First-principles data

tetragonal ordered Mg$_{0.5}$Cd$_{0.5}$SiP$_{2}$ (space group I$\bar{4}$, No. 82) by the study of doping limits (r²SCAN, against HSE06's band edges) -> p-type doping limit relative to the valence band maximum 0.25 eV, n-type Fermi-level limit below E$_{C}$ -0.21 eV
rhombohedral La$_{6}$CoO$_{12}$ (space group R$\bar{3}$, No. 148) by r²SCAN+rVV10 -> crystal density 6.12 g/cm³, E$_{hull}$ (compound itself excluded from the hull) 138 meV atom⁻¹, cohesive energy 6.45 eV per atom
monoclinic Li$_{3}$Zn$_{2}$SbO$_{6}$ (space group C2/m, No. 12) by DFT-HSE06 -> theoretical E$_{g}$ (direct) 4.71 eV
tetragonal Zr$_{3}$Tc$_{2}$In (space group P4/mmm, No. 123) by r²SCAN+rVV10 -> compression modulus 145 GPa
orthorhombic CaPdSn (space group Pnma, No. 62), (100)-oriented surface by DFT-r2SCAN -> surface energy per unit area 1.05 J/m²
rhombohedral SrSn$_{3}$ (space group R$\bar{3}$m, No. 166) by r²SCAN+rVV10 -> enthalpy of formation -0.44 eV per atom
triclinic Zr$_{7}$Ta$_{8}$CrC$_{16}$ (space group P$\bar{1}$, No. 2) by DFT-PBEsol -> maximum local moment m$_{max}$ 1.83 Bohr magnetons, saturation magnetization 0.00 T, absolute DOS spin polarization at E$_{F}$ 0.00 %, energy gain of the FM state over the most stable alternative spin configuration -11 meV per magnetic atom
Nb6Pd7Al16 (space group Fm-3m), (111) surface by r²SCAN+rVV10 -> surface energy per unit area 1.65 J/m²